The (40-1) surface of Y2SnTe4 [C2/m] was studied in r²SCAN+rVV10, where its surface energy equals 0.36 J/m2. Within r²SCAN+U, Fe7Si4O16 [P21/c] is found to have a shear modulus of 61 GPa and a Young's modulus of 160 GPa. Within a fit to the RPA's screening (on r²SCAN's bands), NaLaTiO4 [P4/nmm] is found to have an inverse range of the screening of 1.38 Å⁻¹. Within r2SCAN meta-GGA, Ba2MnZn2As2O2 [I4/mmm] (remark: the magnetic order is undecided) is found to have a magnetic moment of 0.54 μB/atom. Within r2SCAN meta-GGA, the (101) surface plane of Ba3Ga4O9 [P-1] is found to have a surface energy of 0.79 J/m2. Within DD-RSH-CAM, Li2Si2O5 [Ccc2] is found to have a calculated excess of the least direct gap over the band gap by DD-RSH-CAM of 0.12 eV. HfSnS3 [Pnma] was studied in strained cells' levels (r²SCAN, without spin-orbit coupling), where its holes' deformation potential equals 2.3 eV. PbHg2O4 [Pbam] was studied in HSE06 hybrid DFT, where its calculated least direct gap equals 0.43 eV, its density equals 10.84 g/cm³ and its energy above competing phases equals 75 meV/atom.